alpha-tin, selenium substitutional, 1 in 32 | r²SCAN | substitution energy: 0.7 eV
Au<sub>6</sub>Ag<sub>5</sub>Ge (C2/m) | MACE-MPA-0 (machine-learned potential) | volume: 18 Å³/atom